Simulation summary

According to RPBE//rev-vdW-DF2, CH3OH(ads) → CH2OH(ads) + H(ads) on Ti5Si3(0001) with mixed Si/Ti termination (remark: not checked against measurements; the program warned about an electronic state) has a ΔE_rxn (species adsorbed separately) of -1.30 eV.

According to r2SCAN on r2SCAN+rVV10 geometries, a surface Mo atom (bonded to 10 Mo, and to C of the adsorbate; level with the adsorbate-free surface's top heavy atom; one of 2 alike) beside intact adsorbed NiCp2 on clean Mo(110) (at a coverage of 0.89/nm²) (remark: partly dissociated, with a bond stretched by over 18%; at best metastable, as a reacted form is lower) has a Q_Bader of Mo (ground state) of 0.12 e and a Bader charge of Mo with the core hole (hole charge included) of -0.33 e.

According to HSE06, C(O) in rutile GeO2 (No. 136) (q = -1, spin S = 1/2) has a distance between C and its 3 nearest Ge neighbours of 1.88 Å and a harmonic carbon–germanium stretch constant for the 3 closest germanium atoms of 17.8 eV/Å².

According to r2SCAN+rVV10 with HSE06 band edges, C(i) in galena (PbS) (No. 225) (remark: a lower state may be missing; a further charge may be stable; this method missed its lab check) has a minimum stable charge q_min of -1 e.

At the r2SCAN level, a Si dangling bond (backed by two Si and one Ge, a centre of the Pb family) with added Cl near the interface of SiO2 on Si0.75Ge0.25(001) strained to Si (0.9 Å into the Si0.75Ge0.25 from interface 1) (remark: one site in one model; the site was built around H, so may be tight; a lower structure may be missing; not checked against measurements) shows a ΔE_rxn for passivation at E_F = (E_C + E_V)/2 of Si0.75Ge0.25 (molecular Cl2 reservoir, negative = exothermic) of -2.67 eV and a passivation energy ΔE_pass with HCl as precursor and 1/2 H2 as by-product (negative = exothermic), E_F at midgap of Si0.75Ge0.25 of -1.70 eV.

According to r2SCAN, a lattice Al atom given an initial recoil energy in Al2O3 (corundum, PKA CN = 6 (O), N = 190 atoms, T = 0 K, impulse ~3° off [000-1] and 61° off a PKA→ligand vector, impact parameter b = 0.2 Å for the Al atom 3.8 Å ahead, one MD run with E_PKA = 15.7 eV) (remark: not checked against measurements) has a trajectory's peak potential energy above that of the defect-free crystal of 10.80 eV.

At the ωB97M-V/SMD//B3LYP-D4 level, the intermediate in the aqueous cleavage of the Si-O bond of Si(OSiH3)2(CH3)-OSiH3 (a cluster model of a low-k organosilicate) by HF2⁻ with NH4⁺ (3 further explicit waters, etchant at 1 mol/L, its parts already together, associative path; at this point: adduct) shows a Wiberg bond order (WBO) of the silicon–oxygen bond to the leaving group of 0.51.

At the ωB97M-V//ωB97X-D3(BJ) level, the gas-phase dissociative ionization e⁻ + FeCpEt(CO)2 → FeCp(CO)2 + C2H5⁺ + 2 e⁻ (remark: not checked against measurements) shows a minimum energy thermochemically required for the reaction at 0 K of 9.67 eV.

At the HSE06 level, Pt(Al) in cubic ordered In0.25Al0.75As (No. 215) (atomically ordered alloy) (remark: spin-orbit coupling matters here, and is left out; less sure for a partly filled d or f shell) shows a charge-state transition level (0/+) referenced to the VBM of 0.47 eV, a charge-state transition level (0/+) under the CBM of 1.68 eV, a charge-state transition level (-/0) referenced to the VBM of 0.96 eV, a charge-state transition level (-/0) under the CBM of 1.19 eV, a charge-state transition level (2-/-) referenced to the VBM of 1.73 eV and a charge-state transition level (2-/-) under the CBM of 0.42 eV.

At the HSE06 level, Ag(Si) in 3C-SiC (3C polytype, charge -2, spin 1/2, about C3v symmetry, nucleus: Si with 4 C at 1.84 to 1.91 Å, 1.84 Å from the atom with the most spin, mean of 3 alike) shows a ∫(ρ↑ − ρ↓) dV over the atom's Voronoi cell of 0.008 electrons, a s-projected spin magnetization within the atom's PAW sphere of -0.003 electrons, an integrated p spin density inside the atomic PAW sphere of -0.006 electrons and a N_d↑ − N_d↓ in the atom's PAW sphere of 0.009 electrons.

At the ωB97X-D3(BJ) level, gas-phase ligand exchange between RuCl4 and AlI3 to form RuCl3I and AlClI2 (remark: a ground state's spin is unsure) shows a singlet TS entropy with respect to the isolated reactants (step 2 of 2, 298 K, 1 bar) of -171.7 J/(mol K) and a zero-point energy contribution to the transition-state enthalpy relative to the separated reactants (singlet pathway, step 2 of 2) of 2.2 kJ/mol.

According to RPBE//rev-vdW-DF2, the reaction 23 Mo2N(s) + Mo(C6H6)2(g) → 12 Mo2C(s) + 23 MoN(s) + 6 H2(g) (remark: this method missed its lab check, putting depositions too far uphill) has a ZPE-uncorrected reaction energy (electronic energies only) of -5.27 eV, a free energy change of the reaction at 200 °C, 1 bar of each gas of -8.13 eV, a free energy change of the reaction at 300 °C, 1 bar of each gas of -8.43 eV and a free energy change of the reaction at 400 °C, 1 bar of each gas of -8.72 eV.

According to transition-state theory on RPBE with r2SCAN+rVV10's prefactor, a Ru adatom on I-covered Ru(0001) (θ = 0.25 ML) (remark: not checked against measurements; functionals disagree on its spin; the added element's arrangement is assumed) has a site-to-site jump frequency per path along the easiest direction at 25 °C of 110000 s⁻¹, a site-to-site jump frequency per path along the easiest direction at 100 °C of 3.2e+06 s⁻¹, a site-to-site jump frequency per path along the easiest direction at 250 °C of 1.6e+08 s⁻¹ and a site-to-site jump frequency per path along the easiest direction at 400 °C of 1.4e+09 s⁻¹.

At the r2SCAN-D4/SMD//B3LYP-D4 level, wet-chemical scission of the organosilicate low-k model compound Si(CH3)2(OH)–OSiH3 at its Si–O bond by HF2⁻ plus NH4⁺ in aqueous medium (associative reaction path, 1 M etchant as a preformed complex, 3 added explicit waters) (remark: this method missed its lab check; in ωB97M-V/SMD it lies below a neighboring minimum, so is no barrier from that side) shows a Gibbs free energy of TS2 (Si–O bond cleavage with H transfer) relative to the separated reactants at 25 °C of 66.0 kJ/mol.

At the r2SCAN on HSE06 geometries level, Te(Si)–F(i) in Si (charge 0, spin 1/2, about C3v symmetry, nucleus: Si with 4 Si at 2.36 Å, 4.49 Å from the atom with the most spin, mean of 3 alike) (remark: the cell is far too small for this state; sensitive to the k-mesh) shows a ∫(ρ↑ − ρ↓) dV over the atom's Voronoi cell of 0.004 electrons.

At the B3LYP-D4/C-PCM level, the intermediate in the aqueous cleavage of the Si-N bond of Si(NH2)2-NH in the ring Si(NH2)2NH(SiH2NH)3 (a cluster model of silicon nitride) by OH⁻ (3 further explicit waters, etchant at 1 mol/L, associative path; at this point: adduct) shows a Si–N(leaving group) distance of 1.759 Å, a new-bond length d(Si–O) of 1.910 Å and an angle θ between the newly formed bond and the bond to the leaving group (LG) of 84 °.

According to r2SCAN, H_i at the 30° P-core Shockley partial in cubic GaP (No. 216) (Burgers vector 1/6⟨112⟩, line along ⟨110⟩, glide plane (111), core structure: glide set, with its core atoms paired along the line, one defect per 15.4 Å of line) has a H nearest-neighbour distance at the dislocation core (q = -1) of 1.42 Å, a Löwdin Q(H), core site, charge state -1 of 0.04 e, a lowest-energy site to core center distance (q = -1) of 0.9 Å and an excess Voronoi volume of its most stable site in the clean dislocation core, for charge state -1 of 2.0 %.

According to HSE06, a Ge dangling bond (backed by two Si and one Ge) near the interface of SiO2 on relaxed Si0.5Ge0.5(001) (0.9 Å into the Si0.5Ge0.5 from interface 1, total charge 0, reaction: Ge-H + H′2 → Ge-H′ + HH′) (remark: one path at one site in one model; HSE06 and r2SCAN have different tops; this method missed its lab check) has an energy at the top of the reaction barrier, taking the isolated uncharged passivated site plus H2 in vacuum as zero of 2.85 eV.

According to RPBE//r2SCAN+rVV10, a neutral Cd atom on In's site in H-covered InP(001)-2×2 (1 H/dimer, cell area 1.39 nm²) (remark: r2SCAN+rVV10 missed its lab check) has a segregation energy from the tenth atomic layer to the second atomic layer (negative if favourable) of -0.37 eV, a segregation energy from the tenth atomic layer to the fourth atomic layer (negative if favourable) of -0.33 eV, a segregation energy from the tenth atomic layer to the sixth atomic layer (negative if favourable) of -0.07 eV and a segregation energy from the tenth atomic layer to the eighth atomic layer (negative if favourable) of -0.05 eV.

According to HSE06 on r2SCAN geometries, an O atom (bonded to 2 In and 1 Zn; 3.64 Å from the defect) at an O vacancy with one H 2.3 Å away (charge -1; as H on metal; the missing O was bonded to 2 In and 1 Ga; the metals nearest to the vacant site are Ga at 1.4 Å, In at 1.8 Å, In at 2.2 Å, Ga at 3.3 Å and Zn at 3.5 Å) in a-InGaZnO4 (cooling rate 3 K/ps) (remark: such values missed their lab check; a learned potential made the glass; metals trap two of the electrons, and in HSE06 such forms are almost never as stable as charge +1) has a C_Q(¹⁷O) of 4.57 MHz.

At the HSE06 level, B on Mg's site next to N on O's site in MgO (Fm-3m) (charge -1, spin 1/2, about Cs symmetry, nucleus: O with 1 B at 1.50 Å and 5 Mg at 2.10 to 2.35 Å, 1.5 Å from the atom with the most spin) (remark: this charge is never the stable one) shows an integrated p spin density inside the atomic PAW sphere of 0.028 electrons.

According to PW6B95-D3(BJ)//ωB97X-D3(BJ), the prereaction complex for the insertion CuCl(g) + SiHCl(g) → Cu(SiHCl2)(g) (singlet state) (remark: not checked against measurements) has a 298 K enthalpy referenced to the isolated reactants of -170.4 kJ/mol.

According to PBEsol, adsorbed Br* on the (100) facet of cubic Cu (No. 225) (unreconstructed vicinal (9 -1 1) surface, steps along [011], terrace width 11.4 Å, one Br per 7.6 Å of step length, Br at a step site, bound to 2 step-edge Cu) (remark: converged only to about 0.04 eV) has a work-function shift Δφ with respect to the clean surface of 0.35 eV.

According to r2SCAN on rescaled PBEsol geometries, a self-supporting film (orientation (11-20), thickness 1.84 nm) of hexagonal Co (No. 194) (thickness of 15 atomic planes) (remark: a lower magnetic state may have been missed) has a N(E_F) of 0.797 states/(eV atom).

According to PBEsol, the band of the O-H stretch of weakly hydrogen-bonded OH bonded to Si (one mode per cell) at the reacting site after the step Hf-O-H* + SiMe3(NMe2) → Hf-O-SiMe3* + HNMe2 (earlier: HfCl4 binds at O-H and loses Cl as HCl, then H2O replaces the grafted group's Cl with OH, releasing HCl (three times)) on (101) surface of α-cristobalite SiO2 with 4.9 Q³ silanols/nm² (1.6 nm² surface cell) (remark: another conformer than in r2SCAN+rVV10; the product may have lower forms) has an average bond length for the stretching mode of 0.986 Å.

According to HISS, Sr on Al's site in wurtzite AlN (P63mc) (net spin 2 μB at charge +1 and 1 μB at charge 0) (remark: such values missed their lab check) has an E_em for electron capture at q = +1 (vertical, if radiative) of 4.51 eV, a vertical photoionisation energy for electron release from charge state 0 of 6.33 eV, a classical (Franck-Condon) emission energy for radiative hole capture at charge 0 of 0.28 eV and an E_abs for hole photoemission to the valence band from q = +1 (vertical) of 2.11 eV.

At the r2SCAN level, an In atom (neighbours O at 2.07, 2.12, 2.16, 2.33 and 2.40 Å; H at 1.81 Å; nearest metal Ga at 3.01 Å; 1.81 Å from the defect) at an O vacancy holding one H (charge -1; as H on metal; the missing O was bonded to 2 In and 1 Ga; nearest metals Ga at 1.5 Å, In at 1.8 Å, In at 2.3 Å, Ga at 3.0 Å and Ga at 3.3 Å) in amorphous In-Ga-O with In:Ga = 1:1 (remark: such values missed their lab check, which had only other elements; a learned potential made the glass; it may ionize in a larger cell; metals trap two of the electrons, and in HSE06 such forms are almost never as stable as charge +1; the sign means little, as η is near 1) shows a C_Q (e²qQ/h) of ¹¹⁵In of -191 MHz and an electric field gradient asymmetry parameter of 0.92.

At the LAK ΔSCF on r2SCAN geometries level, a random atom in amorphous In-Ga-O with In:Ga = 3:1 (non-defective) (remark: not checked against measurements; a learned potential made the glass) shows an O 1s BE shift vs. the defect-free film's O mean (average of 64 sites) of 0.11 eV, an E_b(O 1s, lowest of 64 sites) − E_b(O 1s, defect-free film mean) of -0.74 eV, an O 1s core-level binding energy shift relative to the O average in the defect-free film (maximum over 64 sites) of 1.02 eV, a 1σ spread of the O 1s core-level binding-energy shift over 64 sites of 0.38 eV, an O 1s core-level shift (CLS) from the mean O 1s binding energy of the defect-free film, averaged over the 12 sites with 2 In and 1 Ga nearest neighbours of 0.16 eV and an O 1s core-level shift (CLS) from the mean O 1s binding energy of the defect-free film, averaged over the 6 sites with 2 In and 2 Ga nearest neighbours of 0.34 eV.

At the r2SCAN+rVV10//rev-vdW-DF2 level, SiH2Cl2* dissociation into SiH2Cl* and Cl* on Si-terminated NbSi2(10-12) with 16.3 preadsorbed F atoms per nm² (supercell area of 1.53 nm²) (remark: the same calculation in rev-vdW-DF2 missed its lab check on clean surfaces' barriers; the layer has a lower arrangement that the search missed; the barrier may be far too high, as the path may not begin at the reactant's lowest pose; the surface itself rearranges; counts from the reactant's rearranged layer; the top may be too high, as its layer is in a higher form than the reactant's; may include a further rebuilding of the surface; it binds differently on the clean surface) shows a difference in gas-referenced transition-state energy between the covered and clean surfaces (covered − clean) of 6.27 eV.

At the LAK with a full core hole on r2SCAN geometries level, an O atom (of a hydroxyl; neighbours Ga at 1.88 Å (which has 5 O), In at 2.59 Å (6 O); H at 0.968 Å; 0.97 Å from the defect) at interstitial H (charge +1; as a hydroxyl; nearest metals Ga at 2.4 Å, Zn at 2.6 Å, In at 3.0 Å, Ga at 3.1 Å and Zn at 3.3 Å) in amorphous In-Ga-Zn-O (In:Ga:Zn = 1:3:2) (1 eV smearing, energy calibration from the experimental ZnO peak position) (remark: such values missed their lab check; a learned potential made the glass) shows an O K-edge absorption onset at a cross section of 0.25 Mb of 532.87 eV, a centre of gravity of the oxygen K-edge X-ray absorption spectrum over 528–548 eV of 538.88 eV, a position of the 1st of 3 absorption peaks at the O K edge of 536.0 eV, an E_peak (O K-edge XAS, 2nd of 3 peaks) of 538.3 eV and an E_peak (O K-edge absorption, peak 3 of 3) of 547.0 eV.

According to LC-ωPBE-D3(BJ)/SMD//B3LYP-D4 with no outer waters and a literature proton hydration energy, the aqueous-phase deprotonation reaction [Co(CH2N5)(H2O)5]²⁺ → [Co(CH2N5)(OH)(H2O)4]⁺ + H⁺ (ligand, in any protonation state: 5-aminotetrazolate) (remark: the same calculation in ωB97M-V/SMD missed its lab check; the method's mean absolute error on like measurements is 4.1 log units; a ligand is largely a radical, so the oxidation state is only formal; a structure keeps a stray imaginary mode) has a pK_a at 25 °C of 6.5.

At the rev-vdW-DF2 level, a bilayer of GaSe-type GaInS2 (S-In-Ga-S from the bottom) on ZrS2 in AbC BaaB stacking (stacking sequence read from the bottom up, capital letters denote anions, lattice-matched by strain) (remark: not checked against measurements) shows an energy relative to AbC AccA stacking of 14.03 meV per unit cell, a vdW gap d_vdW (atomic plane to atomic plane) of 3.035 Å, a change in electrostatic potential from the bottom vacuum to the top vacuum of 331.5 mV, a rigid-layer shear mode frequency of 13.4 1/cm and a rigid-layer LBM frequency of 32.8 1/cm.